Simulation summary

| Crystal | Symmetry | Functional | Remark | Net magnetic moment [μB/atom] |
|---|---|---|---|---|
| Ni7 Si3 | C2/m | r2SCAN+rVV10 | - | 0.00 |
| tetragonal spinel lithium zinc niobate | - | r2SCAN+rVV10 | - | 0.00 |
| Al1 Te2 Zr6 | P-62m | r²SCAN | - | 0.00 |
| C1 Hf24 O64 Si7 | P-42m | r²SCAN | - | 0.00 |
| Si1 Ta2 V3 | P63/mmc | GGA-PBEsol | - | 0.00 |
| Al1 C4 Ti3 | Pm-3m | r²SCAN | - | 0.00 |
| Ga1 Rh3 Sc2 | P-3m1 | r²SCAN | - | 0.00 |
| Ba3WO6 (tribarium tungstate) | Fm-3m | r²SCAN | - | 0.00 |
| Si1 W1 | P4/nmm | r²SCAN | - | 0.00 |
| La2 O7 Pt2 | Fd-3m | r²SCAN | - | 0.00 |
| Hf6 O1 Zr3 | Cmc21 | r²SCAN | - | 0.00 |
| AlPO4 | Pnma | r2SCAN+U | - | 0.00 |
| Ca3PdV12O32 | P-1 | HSE | the magnetic order is undecided | 0.08 |
| Ta2O3(TeO3)2 | P21/c | HSE | - | 0.00 |
| Bi2 O6 S1 | Pnma | r2SCAN+rVV10 | - | 0.00 |
| HoScTe | P4/nmm | r2SCAN+rVV10 | 4f moments left out; the magnetic order is undecided | 0.00 |
| Tb2Pt12Si7 | P-3 | r²SCAN | 4f moments left out | 0.00 |
| Na1 Nb1 O6 Sn1 Sr1 | F-43m | r2SCAN+rVV10 | - | 0.00 |
| Ni2 Pt1 V1 | I4/mmm | r²SCAN | - | 0.00 |
| ZrCu2P2 | P-3m1 | GGA-PBEsol | - | 0.00 |
| Mo7 Pd1 Se16 | P1 | r2SCAN+rVV10 | - | 0.00 |
| Ga4 Sm3 | Immm | r²SCAN | 4f moments left out; the magnetic order is undecided | 0.11 |
| MgV2O6 (magnesium metavanadate) | C2/m | HSE | - | 0.00 |
| Ca1 O8 P2 Sr2 | R-3m | r²SCAN | - | 0.00 |